First-principles data

When the clean MgO(100) surface with an adsorbed Mg_4 cluster (lowest form found, unreacted with the surface) is calculated with rev-vdW-DF2 (remark: the same calculation in r2SCAN+rVV10 missed its lab check; a larger cell may hold a lower, longer shape), the binding energy per atom against isolated adatoms (positive if bound) is 0.17 eV, the energy to detach one atom as an isolated adatom is 0.44 eV, the energy per atom relative to the bulk metal is 0.84 eV, the binding energy per atom against free atoms (positive if bound) is 0.53 eV and the energy to split into adsorbed clusters of 2 and 2 atoms is 0.69 eV. When a 3-atom Al cluster on monolayer 1T-SnS2 (lowest form found, unreacted with the surface) is calculated with PBEsol (remark: the same calculation in r2SCAN+rVV10 missed its lab check; the intact adatom is only metastable; rests on an intact structure that is metastable against reacting with the surface), the binding energy per atom against isolated adatoms (positive if bound) is 0.13 eV and the energy to detach one atom as an isolated adatom is 0.43 eV. We ran RPBE on the clean RuAl(110) surface with an adsorbed Zn_3 cluster (lowest form found, unreacted with the surface) (remark: the same calculation in r2SCAN+rVV10 missed its lab check) and found that its binding energy per atom against isolated adatoms (positive if bound) is 0.13 eV, its energy to detach one atom as an isolated adatom is 0.21 eV, its energy per atom relative to the bulk metal is -0.56 eV and its binding energy per atom against free atoms (positive if bound) is 1.30 eV. We ran PBEsol on a cluster of 2 platinum atoms on an octahedrally coordinated (1T) PtSe₂ monolayer (lowest form found, unreacted with the surface) (remark: the same calculation in r2SCAN+rVV10 missed its lab check; rests on an intact structure that is metastable against reacting with the surface) and found that its binding energy per atom against isolated adatoms (positive if bound) is 0.32 eV, its energy to detach one atom as an isolated adatom is 0.64 eV and its energy per atom relative to the bulk metal is 2.43 eV. We ran rev-vdW-DF2 on a 2-atom In cluster on hydroxylated monoclinic HfO₂(-111), with 2.3 terminal OH and 2.3 bridging OH per nm² (lowest form found, unreacted with the surface) (remark: the same calculation in r2SCAN+rVV10 missed its lab check) and found that its binding energy per atom against isolated adatoms (positive if bound) is 0.19 eV, its energy to detach one atom as an isolated adatom is 0.38 eV and its binding energy per atom against free atoms (positive if bound) is 1.56 eV. When Re_2 cluster on the clean Ta-terminated θ-TaN(0001) surface (lowest form found, unreacted with the surface) is calculated with r2SCAN+rVV10 (remark: this method missed its lab check; the program warned about an electronic state; the slab's magnetism may be an artefact), the binding energy per atom against isolated adatoms (positive if bound) is -0.04 eV, the energy to detach one atom as an isolated adatom is -0.09 eV, the energy per atom relative to the bulk metal is 1.06 eV and the binding energy per atom against free atoms (positive if bound) is 6.90 eV. When a cluster of 6 Fe atoms on pristine, unpassivated wurtzite ZnO(10-10) (lowest form found, unreacted with the surface) is calculated with PBEsol (remark: the same calculation in r2SCAN+rVV10 missed its lab check; a larger cell may hold a lower, longer shape; rests on an intact structure that is metastable against reacting with the surface; the flat form isn't level), the binding energy per atom against isolated adatoms (positive if bound) is 1.37 eV, the energy to detach one atom as an isolated adatom is 1.45 eV, the energy per atom relative to the bulk metal is 1.73 eV, the binding energy per atom against free atoms (positive if bound) is 3.93 eV, the energy to split into adsorbed clusters of 4 and 2 atoms is 2.05 eV and the energy to split into adsorbed clusters of 3 and 3 atoms is 1.82 eV. We ran r2SCAN+rVV10 on a 4-atom tantalum cluster on the bare (0001) face of β-Si₃N₄ (lowest form found, unreacted with the surface) (remark: this method missed its lab check; an atom lies within the surface; the intact adatom is only metastable; rests on an intact structure that is metastable against reacting with the surface; the surface is metastable, as it has a lower form) and found that its binding energy per atom against isolated adatoms (positive if bound) is -0.68 eV and its energy to detach one atom as an isolated adatom is -0.72 eV.